First-principles data

1. ZnSnAs2 (space group R3m): DFT-LDA (remark: doubtful: it includes the strain energy of another functional's geometry) heat of formation -0.11 eV per atom [experiment: ZnSnAs2 (I-42d): formation enthalpy = -58.6 kJ/mol]
2. Na2BiH (space group I4mm): PET-OMAD-S (machine-learned potential) heat of formation -0.17 eV per atom
3. BaOBr (space group C2/m): r2SCAN+D3(BJ) heat of formation -2.36 eV per atom
4. CsRbPb2F6 (space group Pm): PET-MAD-S 1.6 (machine-learned potential) heat of formation -2.68 eV per atom
5. In2P2S2Te3Se3 (space group P1): r2SCAN meta-GGA heat of formation -0.28 eV per atom
6. Cd3Hg2SeTe4 (space group I-4m2): DFT-LDA heat of formation -0.19 eV per atom
7. Ti2Ag2Cu2InAl (space group P-4m2): BEEF-vdW heat of formation -0.04 eV per atom
8. Y2InN (space group R-3m): AM05 (remark: doubtful: it includes the strain energy of another functional's geometry) heat of formation -1.08 eV per atom